Calculated properties

Calculations on L12 Cu3Ag (biaxial ε∥ = +2%, (001) plane) with TPSS (remark: doubtful) yield a density of states N(E) averaged over approximately EF ± 0.2 eV of 0.271 states/eV per atom.
With PBEsol, we obtain for PtCoNi2Ge2Si2 [Pm] (-0.5% biaxial strain in the (010) plane) a density of states N(E) averaged over approximately EF ± 0.2 eV of 0.298 states/eV per atom, a total energy per atom referenced to zero strain of 0.339 meV per atom and a direction-averaged in-plane stress σip (positive for tension) of -0.830 GPa.
Calculations on GePbCSn [P3m1, #156] with r2SCAN yield a density of states N(E) averaged over approximately EF ± 0.2 eV of 0.292 states/eV per atom.
With r2SCAN+D3(BJ), we obtain for In [Pm-3m, #221] a density of states N(E) averaged over approximately EF ± 0.2 eV of 0.510 states/eV per atom and a mean Fermi velocity ⟨vF⟩ of 14.28 10⁵ m/s.
Calculations on Ag [R-3m, #166] with PBEsol yield a density of states N(E) averaged over approximately EF ± 0.2 eV of 0.277 states/eV per atom and a mean Fermi velocity ⟨vF⟩ of 13.01 10⁵ m/s.
With PW91, we obtain for Fe6CoPt [P4/mmm, #123] (biaxial ε∥ = +0.8%, (100) plane) a density of states N(E) averaged over approximately EF ± 0.2 eV of 0.634 states/eV per atom, a spin polarisation in the vicinity of the Fermi level of -37.76 % and a largest atomic spin magnetic moment of 2.740 μ_B.
Calculations on Sn2S2SeTe [P3m1] (-0.75% biaxial strain in the (0001) plane) with LDA yield a density of states N(E) averaged over approximately EF ± 0.2 eV of 0.227 states/eV per atom, a total energy per atom referenced to zero strain of 1.035 meV per atom and a direction-averaged in-plane stress σip (positive for tension) of -0.895 GPa.
With LDA, we obtain for SbPbS2 [P63/mmc, #194] a density of states N(E) averaged over approximately EF ± 0.2 eV of 0.350 states/eV per atom.
With PBEsol, we obtain for Pt4GeV [P-6m2, #187] a density of states N(E) averaged over approximately EF ± 0.2 eV of 0.901 states/eV per atom, a spin polarisation in the vicinity of the Fermi level of 33.73 % and a largest atomic spin magnetic moment of 1.011 μ_B.
With r2SCAN+rVV10, we obtain for Ta2WCN2 [Amm2, #38] a density of states N(E) averaged over approximately EF ± 0.2 eV of 0.120 states/eV per atom.
Calculations on GaSnN2 [R-3m, #166] (at p = 7.5 GPa) with r2SCAN yield a density of states N(E) averaged over approximately EF ± 0.2 eV of 0.212 states/eV per atom and a mean Fermi velocity ⟨vF⟩ of 8.714 10⁵ m/s.
Calculations on Cr2CO [R-3m] (on the lattice of V2CO) with PBE yield a density of states N(E) averaged over approximately EF ± 0.2 eV of 0.943 states/eV per atom, a mean Fermi velocity ⟨vF⟩ of 1.924 10⁵ m/s, a spin polarisation in the vicinity of the Fermi level of 65.94 % and a largest atomic spin magnetic moment of 1.629 μ_B.
Calculations on MnFePtCo5 [Pmmm, #47] (+2% [010] uniaxial strain) with PBEsol yield a density of states N(E) averaged over approximately EF ± 0.2 eV of 1.263 states/eV per atom, a spin polarisation in the vicinity of the Fermi level of -36.56 % and a largest atomic spin magnetic moment of 2.953 μ_B.
With PBEsol, we obtain for PtCuAl [Imm2, #44] a density of states N(E) averaged over approximately EF ± 0.2 eV of 0.298 states/eV per atom and a mean Fermi velocity ⟨vF⟩ of 9.091 10⁵ m/s.
Calculations on Pt2Al3 [P-3m1, #164] (at the lattice parameters of Pt2Ga3) with TPSS yield a density of states N(E) averaged over approximately EF ± 0.2 eV of 0.184 states/eV per atom.
With PBE+rVV10L, we obtain for CdSiSeTe2 [R3m, #160] (biaxial ε∥ = -2.4%, (0001) plane) (remark: doubtful: the k-mesh, or the interpolation on it, may be too coarse) a density of states N(E) averaged over approximately EF ± 0.2 eV of 0.434 states/eV per atom.
Calculations on rutile IrO2 (-4.5% [001] uniaxial strain) with PBEsol yield a density of states N(E) averaged over approximately EF ± 0.2 eV of 0.476 states/eV per atom, a total energy per atom referenced to zero strain of 33.13 meV per atom and a uniaxial normal stress (compression negative) of -20.97 GPa.
Calculations on face-centered cubic Al (face-centered cubic starting structure) with LDA yield a density of states N(E) averaged over approximately EF ± 0.2 eV of 0.402 states/eV per atom, a mean Fermi velocity ⟨vF⟩ of 14.34 10⁵ m/s, a VRH shear modulus G of 30.46 GPa, a VRH Young's modulus of 81.61 GPa and a ΔE vs. HCP of -31.82 meV per atom. In experiments on it, the shear modulus is 25 GPa (fcc, 298 K) and the Young's modulus is 69 GPa (bulk).
With LDA, we obtain for an isolated sheet of NbSnSe2Te2 (under an in-plane biaxial strain of +4.8%) a density of states N(E) averaged over approximately EF ± 0.2 eV of 0.440 states/eV per atom.
With PBEsol, we obtain for NiAs-type CrTe [P63/mmc, #194] a density of states N(E) averaged over approximately EF ± 0.2 eV of 0.725 states/eV per atom, a mean Fermi velocity ⟨vF⟩ of 3.583 10⁵ m/s, a spin polarisation in the vicinity of the Fermi level of 38.77 % and a largest atomic spin magnetic moment of 3.263 μ_B. As measured, CrTe (P63/mmc) has an ordered moment of 2.45 μB (NiAs type, for Cr).
With r2SCAN, we obtain for a sheet of WReO6 (+1.2% biaxial strain in its plane) (remark: doubtful) a density of states N(E) averaged over approximately EF ± 0.2 eV of 0.196 states/eV per atom.
With PBEsol, we obtain for Li3Cd [Fm-3m] (+1.5% uniaxial strain along [111]) (remark: doubtful: the k-mesh, or the interpolation on it, may be too coarse) a density of states N(E) averaged over approximately EF ± 0.2 eV of 0.447 states/eV per atom and a mean Fermi velocity ⟨vF⟩ of 7.770 10⁵ m/s.
With PBEsol, we obtain for CoCuAl [I4mm] (remark: doubtful) a density of states N(E) averaged over approximately EF ± 0.2 eV of 0.459 states/eV per atom.
With RPBE, we obtain for CoRh [P21/m] (on the lattice of CoFe) a density of states N(E) averaged over approximately EF ± 0.2 eV of 1.245 states/eV per atom, a spin polarisation in the vicinity of the Fermi level of -3.34 % and a largest atomic spin magnetic moment of 1.793 μ_B.